Calculations on SnInNi2 (Ama2) (at a pressure of 4 GPa) with HSE06 yield a calculated band gap E_g of 0.00 eV.

With BEEF-vdW, we obtain for ordered Ru2Si0.5Ge0.5 (Pmc2_1) an atomic volume of 13.8 A^3/atom.

With AM05, we obtain for InAlMgSiO6 (R3) a calculated band gap E_g of 3.66 eV.

With AM05, we obtain for Cd2BaLi2Ge2 (R-3m) (+2% axial strain in the [1-100] direction) a DOS within ~0.2 eV of E_F of 0.251 states/eV per atom.